ordered In₀.₂₅Ga₀.₇₅Te in P3m1, no. 156 was studied in r2SCAN+D3(BJ), where its direction-averaged hole mass mh (harmonic mean) equals 0.225 m₀. Al2PAs in R3m was studied in DFT (PBEsol), where its direction-averaged hole mass mh (harmonic mean) equals 0.277 m₀, its Hill shear modulus equals 42.50 GPa, its Young's modulus (Voigt–Reuss–Hill average) equals 108.2 GPa and its structural energy difference relative to the Cc form equals 3.76 meV per atom.